First-principles data

Within r²SCAN, a neutral Ga vacancy in Sr2Au3Ga5 in Ibam (site 4b at 0.5 0 0.25, Ga-rich) is found to have a formation energy without structural relaxation of 1.06 eV.
A neutral O vacancy in Lu2TiO5 in Pnma (site 4c at 0.26 0.25 0.39, O-rich) was studied in r²SCAN, where its formation energy without structural relaxation equals 6.02 eV and its total moment difference (final − initial) equals 0.0 Bohr magnetons.